Calculated properties

Crystal & Symmetry & System & Functional & Remark & Result \\
\hline
Au8 Pd1 & No. 139 & (1 1 0) slab, 6.1 Å slab & DFT (r2SCAN) & - & surface energy 1.09 J/m² \\
Ca1 Cr1 La2 O6 & No. 148 & O-site F, 1 out of 18 & DFT (r2SCAN) & doubtful: the cells may differ in a second way, such as a distortion that only some of them made, so their differences needn't come from the stated change & density of states within about 0.4 eV of the Fermi level 0.171 states/eV per atom \\